LDA gives orthorhombic O4SnV (space group Pmn21, no. 31) a largest spin moment on one atom of 1.014 μB.
HSE06 predicts that monoclinic C18H19Br2FeN6O3S2 (space group Cc, no. 9) has a largest spin moment on one atom of 4.020 μB.
MGGAC predicts that tetragonal CrO4Rb3 (space group I-42m, no. 121) (in the K3CrO4 lattice) has a largest spin moment on one atom of 0.921 μB.
r²SCAN predicts that ScAgCu2F8 (space group I-4) has a largest spin moment on one atom of 0.767 μB.
HSE06 gives monoclinic Br2Cl4KMoRb (space group C2, no. 5) a largest spin moment on one atom of 1.528 μB.
PBEsol predicts that tetragonal Cl5CuFr2 (space group P4/mmm, no. 123) (biaxial ε∥ = -1.5%, (001) plane) (remark: doubtful: the k-mesh, or the interpolation on it, may be too coarse) has a largest spin moment on one atom of 0.270 μB.
PBEsol gives monoclinic Cl2H4MnO2 (space group C2/m, no. 12) (uniaxial strain ε = +1.5% along [001]) (remark: not the ground state) a largest spin moment on one atom of 4.459 μB, an energy relative to the unstrained cell of 0.357 meV/atom and a uniaxial stress, positive in tension of 0.492 GPa.
r²SCAN gives monoclinic Ba2MnO8P2 (space group C2/m, no. 12) (biaxially strained by +1.6% in the (001) plane, cell otherwise fixed) a largest spin moment on one atom of 4.320 μB, an energy relative to the unstrained cell of 4.383 meV/atom and a mean in-plane stress, positive in tension of 2.558 GPa.
PBEsol+U predicts that tetragonal Li2MnSe4Si (space group I-4, no. 82) has a largest spin moment on one atom of 4.517 μB.
HSE06 predicts that trigonal MnTe4Ti (space group P-3m1, no. 164) (biaxial ε∥ = +3%, (0001) plane) has a largest spin moment on one atom of 3.879 μB.
PBE0 gives tetragonal Cl2CrF4La (space group I4/mmm, no. 139) (magnetic ordering: ferromagnetic) a largest spin moment on one atom of 2.578 μB.
PBEsol predicts that CsOsBr6 (space group R-3m) (at 4 GPa) (remark: doubtful: a missing or small moment may come from starting with too little spin, or none) has a largest spin moment on one atom of 0.569 μB.
LDA gives rhombohedral Cs2FeO6Se2 (space group R-3m, no. 166) a largest spin moment on one atom of 3.544 μB.
HSEsol predicts that orthorhombic Hf2NbO8Ti (space group C222, no. 21) has a largest spin moment on one atom of 0.733 μB.
r²SCAN gives cubic Ga4MnO8Zn (space group F-43m, no. 216) (biaxial ε∥ = -1%, (111) plane) a largest spin moment on one atom of 4.453 μB, an energy relative to the unstrained cell of 2.457 meV/atom and a mean in-plane stress, positive in tension of -3.638 GPa.
rVV10 gives monoclinic Br5IMg2Mn (space group Cm, no. 8) (ferromagnetic (110) sheets with alternating magnetization) a largest spin moment on one atom of 4.490 μB and an energy relative to the ferromagnetic start of -1.53 meV per Mn atom.
PBEsol predicts that cubic NiO6SrTaY (space group F-43m, no. 216) has a largest spin moment on one atom of 1.590 μB.
r²SCAN predicts that monoclinic O8Ta2TiY (space group P2, no. 3) has a largest spin moment on one atom of 0.852 μB and a median energy of the optical transitions of 7.258 eV.
HSE06 predicts that half-Heusler CoSbV (↑↑↓↓ spin order) has a largest spin moment on one atom of 1.738 μB.
LDA gives PbMn2Cl6 (space group P-31m) a largest spin moment on one atom of 4.280 μB.
HISS gives NaAc2FeO6 (space group Fm-3m) (remark: not the ground state) a largest spin moment on one atom of 2.843 μB.
r²SCAN gives SrMnAs2 (space group I4/mmm) (at 1.5 GPa) a largest spin moment on one atom of 3.589 μB.
rMS-RPBEl gives monoclinic MoO6TiZr (space group Cm, no. 8) (in the HfZrMoO6 lattice) a largest spin moment on one atom of 1.646 μB.
r2SCAN+rVV10 predicts that tetragonal NiO4Y2 (space group I4/mmm, no. 139) has a largest spin moment on one atom of 1.516 μB.